Computed values

tetragonal LuCdSn in I4/mmm, #139 | DFT (r2SCAN) | Sn 5s orbital occupancy per atom 1.4 | Sn 5s-band center vs. EF (occupied states) -7.64 eV | Sn 5p orbital occupancy per atom 3.3 | Sn 5p-band center vs. EF (occupied states) -2.49 eV
Tl3HgSe2 in C2/m | r2SCAN+rVV10 | Tl 6s orbital occupancy per atom 1.7 | Tl 6s-band center vs. EF (occupied states) -5.41 eV | Tl 6p orbital occupancy per atom 1.3 | Hg 5d orbital occupancy per atom 9.9 | Hg 5d-band center vs. EF (occupied states) -6.82 eV | Se 4p orbital occupancy per atom 4.6
triclinic C13H13ClN4O7 in P-1, #2 | r2SCAN+rVV10 | C 2p orbital occupancy per atom 2.7 | C 2p-band center vs. VBM (occupied states) -5.14 eV | H 1s orbital occupancy per atom 0.6 | H 1s-band center vs. VBM (occupied states) -6.36 eV | O 2p orbital occupancy per atom 4.6 | O 2p-band center vs. VBM (occupied states) -3.46 eV
monoclinic C10H16Br6In2P2 in Pm, #6 | r2SCAN+rVV10 | In 5s orbital occupancy per atom 0.9 | In 5s-band center vs. VBM (occupied states) -5.44 eV | In 5p orbital occupancy per atom 1.5 | C 2p orbital occupancy per atom 3.3 | P 3p orbital occupancy per atom 2.9 | H 1s orbital occupancy per atom 0.6
rhombohedral Li3CmS3 in R-3, #148 | DFT (r2SCAN) | Cm 6d orbital occupancy per atom 1.9 | Cm 5f orbital occupancy per atom 7.2 | ε_5f − E_VBM (Cm, occupied states) -1.89 eV | S 3p orbital occupancy per atom 5.0 | S 3p-band center vs. VBM (occupied states) -1.55 eV
triclinic dipotassium tetraborate (K2B4O7) in P-1, #2 | DFT (r2SCAN) | K 3p orbital occupancy per atom 6.0 | K 3p-band center vs. VBM (occupied states) -11.45 eV | B 2p orbital occupancy per atom 1.1 | B 2p-band center vs. VBM (occupied states) -5.07 eV | O 2p orbital occupancy per atom 5.0 | O 2p-band center vs. VBM (occupied states) -2.93 eV
cubic BaPtIn in P213, #198 | DFT (r2SCAN) | In 5p orbital occupancy per atom 2.3 | In 5p-band center vs. EF (occupied states) -2.30 eV
La8CoGa3 in P63mc | DFT (r2SCAN) | Ga 4s orbital occupancy per atom 1.2 | Ga 4s-band center vs. EF (occupied states) -5.88 eV | Ga 4p orbital occupancy per atom 2.2 | Ga 4p-band center vs. EF (occupied states) -1.38 eV
orthorhombic Ba4GaSn3 in Pmm2, #25 | DFT (r2SCAN) | Ba 5p orbital occupancy per atom 6.0 | Ba 5p-band center vs. EF (occupied states) -14.18 eV | Ga 4s orbital occupancy per atom 1.5 | Ga 4s-band center vs. EF (occupied states) -5.58 eV | Ga 4p orbital occupancy per atom 2.7 | Ga 4p-band center vs. EF (occupied states) -1.40 eV
orthorhombic K4Br3Cl in Cmmm, #65 | r2SCAN+rVV10 | K 3p orbital occupancy per atom 6.0 | K 3p-band center vs. VBM (occupied states) -11.40 eV | Br 4p orbital occupancy per atom 5.8 | Br 4p-band center vs. VBM (occupied states) -0.51 eV | Cl 3p orbital occupancy per atom 5.8 | Cl 3p-band center vs. VBM (occupied states) -0.91 eV
HfMnRh6 in P4/mmm | DFT (r2SCAN) | Hf 5d orbital occupancy per atom 2.9 | Hf 5d-band center vs. EF (occupied states) -3.02 eV | Mn 3d orbital occupancy per atom 5.5 | Mn 3d-band center vs. EF (occupied states) -2.84 eV | Rh 4d orbital occupancy per atom 8.3 | Rh 4d-band center vs. EF (occupied states) -2.71 eV
orthorhombic Y2Ag2Al3 in Cmcm, #63 | DFT (r2SCAN) | Y 4d orbital occupancy per atom 2.1 | Y 4d-band center vs. EF (occupied states) -1.79 eV | Ag 4d orbital occupancy per atom 9.7 | Ag 4d-band center vs. EF (occupied states) -5.34 eV | Al 3p orbital occupancy per atom 2.5 | Al 3p-band center vs. EF (occupied states) -2.23 eV
orthorhombic Zn2Ga3Sn in Cmcm, #63 | DFT (r2SCAN) | Zn 3d orbital occupancy per atom 9.9 | Zn 3d-band center vs. EF (occupied states) -7.93 eV | Ga 4s orbital occupancy per atom 1.4 | Ga 4s-band center vs. EF (occupied states) -5.76 eV | Ga 4p orbital occupancy per atom 2.2 | Ga 4p-band center vs. EF (occupied states) -4.12 eV
Nb4ZnC2S in P-6m2 | DFT (r2SCAN) | S 3p orbital occupancy per atom 4.5 | S 3p-band center vs. EF (occupied states) -6.02 eV
monoclinic potassium ytterbium double tungstate | DFT (r2SCAN) | K 3p orbital occupancy per atom 6.0 | K 3p-band center vs. VBM (occupied states) -11.14 eV | Yb 5d orbital occupancy per atom 1.1 | Yb 5d-band center vs. VBM (occupied states) -3.06 eV | Yb 4f orbital occupancy per atom 13 | Yb 4f-band center vs. VBM (occupied states) -1.28 eV
triclinic C16H20Cl2CuN4O10 in P-1, #2 | r2SCAN+rVV10 | N 2p orbital occupancy per atom 3.6 | N 2p-band center vs. VBM (occupied states) -5.27 eV | H 1s orbital occupancy per atom 0.6 | H 1s-band center vs. VBM (occupied states) -5.58 eV | Cu 3d orbital occupancy per atom 9.3 | Cu 3d-band center vs. VBM (occupied states) -2.10 eV
tetragonal SrPdPtGa2 in P4/nmm, #129 | DFT (r2SCAN) | Ga 4p orbital occupancy per atom 2.2 | Ga 4p-band center vs. EF (occupied states) -3.04 eV
orthorhombic FeIr in Pnma, #62 | DFT (r2SCAN) | Fe 3d orbital occupancy per atom 6.6 | Fe 3d-band center vs. EF (occupied states) -3.36 eV | Ir 5d orbital occupancy per atom 8.0 | Ir 5d-band center vs. EF (occupied states) -3.65 eV
rhombohedral CaLa2Pt9 in R-3m, #166 | DFT (r2SCAN) | La 5d orbital occupancy per atom 2.2 | La 5d-band center vs. EF (occupied states) -3.51 eV | La 4f orbital occupancy per atom 0.2 | La 4f-band center vs. EF (occupied states) -2.60 eV | Pt 5d orbital occupancy per atom 9.0 | Pt 5d-band center vs. EF (occupied states) -3.40 eV
monoclinic SrGeV2O8 in C2/c, #15 | DFT (r2SCAN) | Ge 4s orbital occupancy per atom 0.5 | Ge 4s-band center vs. VBM (occupied states) -7.33 eV | Ge 4p orbital occupancy per atom 0.9 | Ge 4p-band center vs. VBM (occupied states) -4.67 eV | V 3d orbital occupancy per atom 2.9 | V 3d-band center vs. VBM (occupied states) -2.93 eV
tetragonal YTi2Ni9 in P4/mmm, #123 | DFT (r2SCAN) | Y 4d orbital occupancy per atom 2.6 | Y 4d-band center vs. EF (occupied states) -2.76 eV | Ti 3d orbital occupancy per atom 2.9 | Ti 3d-band center vs. EF (occupied states) -2.66 eV | Ni 3d orbital occupancy per atom 8.9 | Ni 3d-band center vs. EF (occupied states) -1.89 eV
cubic Cu7Sn in Fm-3m, #225 | DFT (r2SCAN) | Cu 3d orbital occupancy per atom 9.8 | Cu 3d-band center vs. EF (occupied states) -3.21 eV | Sn 5s orbital occupancy per atom 1.5 | Sn 5s-band center vs. EF (occupied states) -8.70 eV | Sn 5p orbital occupancy per atom 3.4 | Sn 5p-band center vs. EF (occupied states) -4.61 eV
monoclinic La3AgMn4O12 in P2, #3 | r2SCAN+U | Ag 4d orbital occupancy per atom 9.9 | Ag 4d-band center vs. EF (occupied states) -1.87 eV | La 5d orbital occupancy per atom 1.1 | La 5d-band center vs. EF (occupied states) -3.92 eV | La 4f orbital occupancy per atom 0.2 | La 4f-band center vs. EF (occupied states) -2.96 eV
tetragonal ScHfRh2 in P4/mmm, #123 | DFT (r2SCAN) | Sc 3d orbital occupancy per atom 1.7 | Sc 3d-band center vs. EF (occupied states) -2.81 eV | Hf 5d orbital occupancy per atom 2.9 | Hf 5d-band center vs. EF (occupied states) -3.44 eV | Rh 4d orbital occupancy per atom 8.4 | Rh 4d-band center vs. EF (occupied states) -3.29 eV